DFT results

| Crystal | Space group | Case | expt. | Theory | Remark | Calculated energy gap [eV] |
|---|---|---|---|---|---|---|
| cubic ReSTe | No. 216 | biaxially strained by +1% in the (111) plane | - | r2SCAN meta-GGA | doubtful: the gap is so narrow that the bands may be crossed or inverted | 0.11 |
| Cd2PtO4 | Cmmm | - | - | PBE0-1/3 | doubtful | 3.51 |
| tetragonal MgAu$_{2}$F$_{12}$ | No. 115 | under an applied pressure of 1.5 GPa | - | DFT-LDA | - | 0.89 |
| Ta | Fd-3m | - | Ta (Im-3m): band gap 0 eV (a metal, no gap) | revTPSS | - | 0.00 |
| orthorhombic ordered Si$_{1.5}$Ge$_{0.5}$C | No. 36 | ε_[100] = -0.5%, uniaxial | - | HSE06 hybrid DFT | - | 1.92 |
| orthorhombic Fe$_{2}$CoB$_{2}$ | No. 71 | under an applied pressure of 10 GPa | - | N12 | - | 0.00 |
| trigonal Pb$_{4}$Cd$_{4}$S$_{7}$Se | No. 156 | - | - | r2SCAN meta-GGA | - | 1.10 |
| cubic TaCoCu$_{4}$ | No. 216 | - | - | HSE06 hybrid DFT | - | 0.00 |